With harmonic transition-state theory on optB88-vdW//rev-vdW-DF2, we obtain for the splitting of surface-bound HCHO into surface-bound CH<sub>2</sub> and one oxygen adatom on ruthenium (0001) precovered with methylcyclopentadienyl at an areal density of 1.9 nm⁻² (slab cell with a surface area of 1.59 nm²) (remark: the same calculation in rev-vdW-DF2 missed its lab check on clean surfaces' barriers) a lg(k<sub>fwd</sub>/s⁻¹) at 200 °C of 5.1, a lg(k<sub>fwd</sub>/s⁻¹) at 300 °C of 6.5, a lg(k<sub>fwd</sub>/s⁻¹) at 400 °C of 7.5 and a 300 °C reverse rate constant per site at unit coverages, log10(k/s⁻¹) of -2.0.
Calculations on the step CH<sub>3</sub>C(C)NCCH<sub>2</sub>* → CH<sub>3</sub>CC* + CH<sub>2</sub>CN* on the (001) surface of η2-CuAl (b < c < a) with Al/Cu termination with harmonic transition-state theory on RPBE//rev-vdW-DF2 yield a lg(k<sub>fwd</sub>/s⁻¹) at 200 °C of 1.8, a lg(k<sub>fwd</sub>/s⁻¹) at 300 °C of 4.1, a lg(k<sub>fwd</sub>/s⁻¹) at 400 °C of 5.6 and a 300 °C reverse rate constant per site at unit coverages, log10(k/s⁻¹) of -2.0.
Calculations on antimony on the gallium site (SbGa) in zinc blende gallium(III) antimonide (#216) (total magnetic moment 1 μB for q = +1 and 0 μB for q = 0) with HISS (remark: this method missed its lab check) yield a charge-state transition level (+/0) referenced to the VBM of 0.84 eV and a charge-state transition level (+/0) under the CBM of 0.24 eV.
Calculations on an O atom (bonded to 2 Ga and 1 Zn; 3.04 Å from the defect) at interstitial H (charge +1; as a hydroxyl; nearest metals Ga at 2.3 Å, Zn at 2.4 Å, Zn at 2.5 Å, Ga at 2.7 Å and Ga at 2.8 Å) in amorphous Ga-Zn oxide (Ga:Zn = 1:1) with r²SCAN (remark: not checked against measurements; a learned potential made the glass; without the cell's charged background, about 0.2 eV higher per unit of positive charge; with the core hole its sign may differ) yield an O 1s XPS binding energy shift (initial-state approximation) referenced to the mean of all O sites in the defect-free film of -0.08 eV and an initial-state ΔBE(O 1s) vs. the same atom without the defect of 0.07 eV.
With r²SCAN, we obtain for polar orthorhombic (Pca21) Hf0.5Zr0.5O2 with La on 6.25% of the cation sites and H on 3.12% of the anion sites (stress-free, one quasi-random Hf15Zr15La2O62H2 cell, uniform polarization reversal with the polar and spacer layers swapping roles) (remark: not checked against measurements) an end-point energy difference of the switching path (final minus initial) at fixed dopant arrangement of 33.4 meV per formula unit and a P<sub>s</sub> = ΔP/2 along the c axis of 47.9 μC cm⁻².
With PBEsol on rescaled r²SCAN geometries, we obtain for an isolated 1.11 nm thick (001) slab of NiSi (nickel monosilicide) (#62) (16 atomic planes, both surfaces ending in Si 0.59 Å above the adjacent Ni plane as cut, ordered H overlayer adsorbed on the upper surface at a coverage of 5.9 atoms nm⁻²) a DOS(E<sub>F</sub>) normalised by the number of atoms in the conductor of 0.377 states/(eV atom).
With r²SCAN, we obtain for Cu diffusion along the Σ5 (310)[001] symmetric tilt grain boundary in fcc Al (remark: this method missed its lab check) an energy of Cu in the substitutional position above its ground-state configuration there of 0.11 eV, an E(Cu_Al + V_Al pair) − E(most stable Cu state there) of 0.52 eV and an energy of the Cu interstitial/interstitialcy relative to the lowest-energy Cu configuration there of 0.00 eV.
With PBEsol, we obtain for a random distribution of Zn on the Cu sublattice of Cu (copper) (#225) (5.8 defects per 100 lattice sites) a density of states at the Fermi level of 0.29 states/(eV atom).
Calculations on interstitial As in zinc-blende GaAs (F-43m) (net spin 0 μB at charge +1 and 1 μB at charge 0, in a metastable form at charge +1) with DD-r²SCAN yield an offset ΔQ of the potential energy curve minima for charge states +1 and 0 of 3.85 amu^½ Å and a maximum ionic displacement between the +1 and 0 charge states of 0.22 Å.
Calculations on gadolinium substituting for aluminum (GdAl) in ordered Ga<sub>0.125</sub>Al<sub>0.875</sub>N (#8) (chemically ordered alloy, 2a site, 4 N neighbors, mean bond length 1.90 Å) with DD-RSH-CAM (remark: 4f levels left out) yield a charge-state transition level (+/0) referenced to the VBM of 0.82 eV and a charge-state transition level (+/0) under the CBM of 5.17 eV.
With HSE06, we obtain for a fluorine–manganese defect pair (FN–MnGa) in wurtzite gallium mononitride (#186) (total magnetic moment 4 μB for q = +2 and 5 μB for q = +1) (remark: from an extrapolated curve; such barriers missed their lab check, and real ones can be far lower) a classical e⁻ capture barrier (CCD curve crossing, q<sub>initial</sub> = +2) of 0.93 eV.
With PBEsol + Kubo-Greenwood, we obtain for randomly placed Ti atoms on Al sites in CuAl2 (I4/mcm) (2.9 per 100 lattice sites, or 4% of the Al sites, atoms at rest, averaged over directions) a residual (zero-temperature) resistivity of 30.4 uOhm cm and a residual resistivity per unit defect concentration of 11 μΩ cm per % of sites.
With LAK on r²SCAN geometries, we obtain for GaP:Mg (F-43m, N_Mg = 3.9×10²⁰ cm⁻³, 1.56% of Ga sites) (neutral dopants arranged periodically, fixed undoped r2SCAN cell, without spin-orbit interaction) (remark: not checked against measurements) a VBM shift upon doping, with host-core alignment of 0.046 eV, a VBM spectral weight of 96 %, a Mg character of the VBM of 0.4 %, a shift of the conduction band minimum on doping, referenced to the host atomic cores of 0.029 eV, a spectral weight P<sub>Km</sub>(k) of the conduction band edge state of 99 % and a projection of the CBM state onto Mg of 0.1 %.
Calculations on an In atom (bonded to 5 O at 2.06 to 2.32 Å) in amorphous indium gallium zinc oxide with an atomic ratio of In:Ga:Zn = 2:3:1 (melt-quench model no. 8, without defects) with r²SCAN (remark: such values missed their lab check, which had only other elements; a learned potential made the glass; the sign means little, as η is near 1) yield a C_Q (e²qQ/h) of ¹¹⁵In of 178 MHz and a quadrupolar asymmetry parameter η<sub>Q</sub> of 0.93.
Calculations on an O atom (bonded to 4 In; 3.97 Å from the defect) at interstitial H (charge +1; as a hydroxyl; nearest metals Ga at 2.6 Å, In at 2.6 Å, In at 2.8 Å, In at 3.0 Å and In at 3.3 Å) in amorphous indium gallium zinc oxide with an atomic ratio of In:Ga:Zn = 4:1:1 with r²SCAN (remark: not checked against measurements; a learned potential made the glass; the structure isn't a minimum in HSE06; includes a lasting rearrangement of the glass; without the cell's charged background, about 0.2 eV higher per unit of positive charge; with the core hole its sign may differ) yield an O 1s XPS binding energy shift (initial-state approximation) referenced to the mean of all O sites in the defect-free film of -0.10 eV and an initial-state ΔBE(O 1s) vs. the same atom without the defect of 0.07 eV.
Calculations on the gas-phase ligand exchange TiH3F + AlH3 → TiH4 + AlH2F with ωB97X-D3(BJ) yield a distance between the Ti and F atoms of the reacting bond in the first reactant of 1.74 Å, a MBO of the reacting Ti–F bond in reactant 1 of 1.00, a Hirshfeld charge q_Ti in reactant 1 of 0.62 e, an internuclear distance of the reacting Al–H bond in the second reactant of 1.59 Å, a Mayer bond index for the Al-H bond that reacts in the second reactant of 0.95 and a Hirshfeld partial charge on the Al atom of the second reactant of 0.49 e.